Calculations on the neutral point defect V(Co) in HfCoAl2 (space group P4/mmm) (cell size N_atoms = 32) with GGA-PBEsol yield an average DOS within approximately ±0.4 eV of the Fermi level of 0.626 states/eV per atom, a degree of spin polarisation around EF of -1.32 % and a maximum site-projected spin moment of 0.436 Bohr magnetons.
With GGA-PBEsol, we obtain for Sc4Ru3Co (100) (space group I4/mmm) (8.9-Å-thick slab) a work function Φ of 4.1 eV.
Calculations on Al substituting for As in Sc4AsTe3 (space group Cmmm) (1 in 4) with LDA yield an average DOS within approximately ±0.4 eV of the Fermi level of 0.570 states/eV per atom.
With LDA, we obtain for CaHOF (100) (space group Pmn21) (7.0-Å-thick slab) a calculated direct band gap of 4.220 eV.
Calculations on Rh7In3 (110) (space group C2/m) (7.7-Å-thick slab) with GGA-PBEsol yield an average DOS within approximately ±0.2 eV of the Fermi level of 1.209 states/eV per atom.
With r²SCAN+SOC, we obtain for the (110) surface of Y2Pt6Si (space group C2/m) (9.5 Å film) a work function Φ of 3.8 eV.
Calculations on V3Rh2Pt (110) (space group P4/mmm) (5.7-Å-thick slab) with r²SCAN+rVV10+SOC yield a surface formation energy of 3.1 J m-2.
With GGA-PBEsol, we obtain for the neutral point defect P(i) in CsK2ScP2O8 (space group P-3m1) (cell size N_atoms = 28) a total spin moment ms of the cell of 1 Bohr magnetons and a maximum site-projected spin moment of 0.168 Bohr magnetons.
Calculations on the neutral point defect V(Rh) (site 1 of 3) in Sr3Rh8B6 (space group Fmmm) (34-atom supercell, referenced to the pure elements) with r²SCAN yield an E_f of 3.4 eV.
With HISS+SOC, we obtain for the (100) surface of K2MgGeS4 (space group C2) (3.5 Å film) a conduction band minimum below the vacuum level of 2.9 eV.
With GGA-PBEsol, we obtain for VMn2Ga (110) (space group Fm-3m) (4.1-Å-thick slab) (remark: doubtful) a magnetic moment of 0.8 μ_B/atom.
With N12, we obtain for Ta5Co (space group Cmmm) an average DOS within approximately ±0.2 eV of the Fermi level of 0.963 states/eV per atom.
Calculations on the neutral point defect V(Ta) in Ta3Pd (space group Pm-3n) (32-site supercell, μ_Pd at the Pd-rich limit) with r²SCAN yield an E_f of 2.3 eV.
With r²SCAN, we obtain for NaAcPb2Se3S (space group Imm2) a directional harmonic mean hole mass ⟨1/mh*⟩⁻¹ of 0.280 m0 and a formation energy referenced to the I-4m2 phases of NaAcPb2S4 and NaAcPb2Se4 of 0.199 meV per atom.
With r²SCAN, we obtain for the (100) surface of In3Al2N2P3 (space group Imm2) (3.8 Å film) a conduction band minimum below the vacuum level of 4.1 eV.
Calculations on the point defect As(Se) (site 3 of 3) in a sheet of In4Se3S (on 1 of 12 sublattice sites) with r²SCAN yield a lattice parameter a of 4.019 Å, a cell parameter along the b axis of 6.960 Å, a height difference Δz between the highest and lowest atoms of 5.373 Å, an average nearest-neighbor distance at the 3-coordinate dopant site of 2.593 Å and a relative change in area per atom of 1.111 %.
With GGA-PBEsol, we obtain for the point defect Zn(Be) in BeAg2SnSe4 (space group I-42m) (on 1 of 4 sublattice sites) an energy of substitution of 0.1 eV.
With r²SCAN, we obtain for the (010) surface of BeCd2SeTe2 (space group Imm2) (8.5 Å film) a surface formation energy of 0.3 J m-2.
With r²SCAN, we obtain for Ti2Te (100) (space group I4/mmm) (8.7-Å-thick slab) an average nearest-neighbor distance of 2.826 Å, a slab thickness between the outermost nuclei of 7.079 Å and a closest atom–atom distance of 2.791 Å.
With GGA-PBEsol, we obtain for Mg2RhGa (space group P63/mmc) an average DOS within approximately ±0.4 eV of the Fermi level of 0.516 states/eV per atom.
Calculations on Cu2HgSnSe3S (space group Cm) with HSE06 yield a calculated energy gap of 0.5 eV.
Calculations on the neutral point defect Pt(Sc) (4-fold site) in Sc6PtSe2 (space group P-62m) (cell size N_atoms = 27) with HSE06 yield an average DOS within approximately ±0.4 eV of the Fermi level of 0.588 states/eV per atom.
Calculations on the neutral point defect H(i) in Sr3CuSn3 (space group P-1) (28-atom supercell, referenced to the pure elements) with r²SCAN yield an E_f of 0.0 eV.
Calculations on Cd2HgSe2Te (11-20) (space group P3m1) (4.4-Å-thick slab) with GGA-PBEsol yield a conduction band minimum below the vacuum level of 3.8 eV.
Calculations on Cs5AuAs2 (11-20) (space group R-3m) (15.3-Å-thick slab) with HSE12 yield a VBM depth below vacuum of 2.1 eV.
Calculations on a neutral N vacancy in AgNCO (space group Cmcm) (32-atom cell, from the pure elements) with rVV10 (remark: doubtful: the cell isn't fully relaxed) yield an E_f of -0.9 eV.
Calculations on SrHf3N4 (space group P63/mmc) with GGA-PBEsol yield an average DOS within approximately ±0.4 eV of the Fermi level of 0.243 states/eV per atom.
Calculations on CoPt2Pd2 (space group I4/mmm) with HSE06 yield an average DOS within approximately ±0.2 eV of the Fermi level of 0.481 states/eV per atom, a degree of spin polarisation around EF of -37.51 % and a maximum site-projected spin moment of 2.394 Bohr magnetons.
Calculations on a neutral Ta vacancy in Ta2Pd (space group Fmmm) (27-atom cell, Ta-rich) with optB86b-vdW (remark: doubtful: it includes the strain energy of another functional's geometry) yield an E_f of 2.9 eV.
Calculations on La3RuSn (010) (space group P21/m) (7.2-Å-thick slab) with GGA-PBEsol yield a surface formation energy of 1.0 J m-2.
Calculations on the (010) surface of Ag5F6 (space group C2/m) (9.7 Å film) with HSE06 (remark: doubtful: it includes the strain energy of another functional's geometry) yield a surface formation energy of 0.5 J m-2.
Calculations on CuCd2InS4 (100) (space group I-42m) (8.5-Å-thick slab) with r²SCAN yield an average nearest-neighbor distance of 2.390 Å, a slab thickness between the outermost nuclei of 8.345 Å and a closest atom–atom distance of 2.134 Å.